| formula | space group | case | functional | remark | net spin on the atom (in its Voronoi cell) [electrons] |
|---|---|---|---|---|---|
| diamond cubic Si | Fd-3m | interstitial W, charge +1, spin 1/2, about C3v symmetry, nucleus: Si with 4 Si at 2.36 to 2.47 Å and 1 W at 2.73 Å, 2.73 Å from the atom with the most spin, mean of 3 alike | PBEsol on HSE06 geometries | sensitive to the k-mesh | 0.039 |
| monoclinic HfO2 | P21/c | F on O's site next to F on O's site, charge -1, spin 1/2, on the O site with 3 Hf at a mean 2.08 Å and the O site with 3 Hf at a mean 2.08 Å, about C1 symmetry, nucleus: Hf with 6 O at 2.03 to 2.39 Å and 1 F at 2.33 Å, 3.56 Å from the atom with the most spin | r2SCAN on HSE06 geometries | - | -0.002 |
| 4H-SiC | P63mc | Ti on Si's site next to a vacancy of Si, 4H polytype, charge -2, spin 1, on the hexagonal site of Si and the quasi-cubic site of Si, about Cs symmetry, nucleus: Si with 4 C at 1.83 to 1.91 Å, 1.83 Å from the atom with the most spin, mean of 2 alike, the 3rd highest in isotropic coupling's size of 3 such | DD-PBE0 on HSE06 geometries | - | 0.011 |
| alpha-quartz O2Si | P3_221, #154 | nearest-neighbor Cu_i–Al_Si pair, charge +1, spin 1/2, about C1 symmetry, nucleus: Si with 4 O at 1.59 to 1.64 Å, 2.8 Å from the atom with the most spin | DD-PBE0 on HSE06 geometries | - | 0.001 |
| beta-N4Si3 | P6_3/m, #176 | point defect O_N, charge -2, spin 1/2, on the N site with 3 Si at a mean 1.74 Å, about C1 symmetry, nucleus: Si with 1 O at 1.68 Å and 3 N at 1.79 to 1.83 Å, 2.92 Å from the atom with the most spin | PBEsol on HSE06 geometries | this charge is never the stable one | 0.161 |